First-principles data

According to PET-OMat-S (machine-learned potential), Co2Ni2Pd (space group No. 166) has a mean atomic volume of 11.9 A^3/atom. At the vdW-DF-cx level, CdSnO3 (space group R32) (remark: doubtful) shows a hole eff. mass (directional harmonic avg.) of 1.686 m0.